Computed values

LaPdAuSn (#187); r2SCAN; La 5d partial density of states at the Fermi level per eV per La atom 0.62; La 4f partial density of states at the Fermi level per eV per La atom 0.084; Pd 4d partial density of states at the Fermi level per eV per Pd atom 0.26; Au 5d partial density of states at the Fermi level per eV per Au atom 0.10; Sn 5s partial density of states at the Fermi level per eV per Sn atom 0.041; Sn 5p partial density of states at the Fermi level per eV per Sn atom 0.70
Mg6RhCu2 (P-3m1); r2SCAN; Rh 4d partial density of states at the Fermi level per eV per Rh atom 0.52; Cu 3d partial density of states at the Fermi level per eV per Cu atom 0.075
LaC (#12); r2SCAN; La 5d partial density of states at the Fermi level per eV per La atom 0.50; La 4f partial density of states at the Fermi level per eV per La atom 0.097; C 2p partial density of states at the Fermi level per eV per C atom 0.20
Cu₃P₂S₈ (#164); r2SCAN+rVV10; Cu 3d partial density of states at the Fermi level per eV per Cu atom 0.058; P 3p partial density of states at the Fermi level per eV per P atom 0.004; S 3p partial density of states at the Fermi level per eV per S atom 0.037